Calculated properties

Task: estimate the HSEsol result for La3Rh2In2Ga (Amm2).
Answer: volume 24.2 A^3/atom

Task: estimate the GGA-PBEsol result for the (010) surface of Ta4Pd (Fmmm) (6.7 Å film).
Answer: density of states N(E) averaged over approximately E_F ± 0.2 eV 0.935 states/eV per atom